Calculated properties

r2SCAN gives Ag impurity in the (111) Σ7 twist grain boundary of FCC Cu (one solute atom per 1.16 nm²) (remark: not checked against measurements) a surface binding energy of the solute relative to a substitutional site in bulk Cu, negative for binding, at the most stable site on either fracture surface of -0.60 eV.